Computed values

compound	functional	remark	result
amorphous GeTeSeS (atomic ratio Ge:Te:Se:S = 32:28:22:18)	r2SCAN with HSE06's shift	a learned potential made the glass	refractive index n at λ = 1550 nm 2.954
amorphous Sn–Ga–Ge–O (18 at.% Sn, 11.3 at.% Ga, 6 at.% Ge and 64.8 at.% O)	r2SCAN with HSE06's shift	a learned potential made the glass	theoretical Tauc-plot optical bandgap 2.48 eV; refractive index n at λ = 633 nm 2.012
amorphous Si–Zr–O–N (29.3 at.% Si, 4.8 at.% Zr, 61.3 at.% O and 4.6 at.% N)	r2SCAN with HSE06's shift	a learned potential made the glass	theoretical Tauc-plot optical bandgap 5.55 eV; refractive index n at λ = 633 nm 1.591
amorphous AsSbSe (atomic ratio As:Sb:Se = 42:6:52)	r2SCAN+rVV10	a learned potential made the glass	volumetric mass density 4.545 g/cm³; Young's modulus 16.1 GPa; ⟨CN⟩ 2.49; average bond length 2.468 Å; formation energy relative to the pure elements -0.0328 eV per atom
amorphous GeTeSe (atomic ratio Ge:Te:Se = 38:32:30)	r2SCAN with HSE06's shift	a learned potential made the glass	refractive index n at λ = 1550 nm 3.537
amorphous Al–Ti–O (28.6 at.% Al, 9.5 at.% Ti and 61.9 at.% O)	r2SCAN with HSE06's shift	a learned potential made the glass	theoretical Tauc-plot optical bandgap 4.30 eV; refractive index n at λ = 633 nm 1.891
amorphous GeSiSbTe (atomic ratio Ge:Si:Sb:Te = 17:16:22:45)	r2SCAN with HSE06's shift	a learned potential made the glass; this method failed a lab check: Tauc gap, between like materials	theoretical Tauc-plot optical bandgap 0.756 eV
amorphous Si31Sb15Te54	r2SCAN+rVV10	a learned potential made the glass	volumetric mass density 4.652 g/cm³; Young's modulus 21.9 GPa; ⟨CN⟩ 2.81; average bond length 2.604 Å; formation energy relative to the pure elements 0.0337 eV per atom
amorphous In67Ga33 oxide	DFT-r2SCAN	a learned potential made the glass	static dielectric constant 14.9
amorphous As24Sb15Ge6Se55	a learned potential	-	volumetric mass density 4.535 g/cm³; number of atoms per unit volume 32.50 atoms/nm³; ⟨r⟩ 2.558
amorphous In45Sn27W16Ga12 oxide	DFT-r2SCAN	a learned potential made the glass	static dielectric constant 14.8
amorphous Si67Ta33 oxide	DFT-r2SCAN	a learned potential made the glass	energy of formation (E_form) -2.926 eV per atom